DFT results

PBE+D3(BJ) predicts that MgSn<sub>3</sub>O<sub>4</sub> (No. 38) (biaxially strained by +1.6% in the (001) plane) has an energy difference ΔE with respect to the unstrained lattice of 3.876 meV per atom and an average in-plane stress (tensile positive) of 2.330 GPa.
MS2 predicts that AgCu (P4/mmm) (-1.5% uniaxial strain along [001]) has a density of states within about 0.2 eV of the Fermi energy of 0.288 states/eV per atom and a Fermi velocity averaged over the Fermi surface of 10.11 10⁵ m/s.
PBEsol predicts that ZrPbSn<sub>2</sub>O<sub>6</sub> (No. 225) has a softest optical mode frequency at q = 0 (negative if unstable) of -213.3 1/cm.
GW (G₀W₀@PBE) gives B1 BaTe a theoretical band-gap energy of 2.7 eV.
r2SCAN gives Hf3TiAl2C2 (P3m1) (+1.5% biaxial strain in the (10-10) plane, other dimensions held) an avg. NN distance r<sub>NN</sub> of 2.412 Å, a minimum first-shell distance around Hf of 2.244 Å and a distance from Hf to its farthest first-shell neighbor of 2.265 Å.
PBE gives Ir<sub>3</sub>RuO<sub>8</sub> (No. 148) (biaxially strained by +2% in the (11-20) plane) a V/N of 10 Å3/atom.
PBEsol predicts that InYGeSiO<sub>7</sub> (No. 1) (+2% biaxial strain parallel to (001), zero out-of-plane strain) (remark: doubtful) has a m<sub>h</sub>* (harmonic average over directions) of 2.199 m_0.
PET-OMAD-S (machine-learned potential) predicts that Sr<sub>3</sub>P<sub>4</sub> (No. 43) (+3% [001] uniaxial strain) has an energy difference ΔE with respect to the unstrained lattice of 4.989 meV per atom and an applied uniaxial stress (σ > 0 for tension) of 2.052 GPa.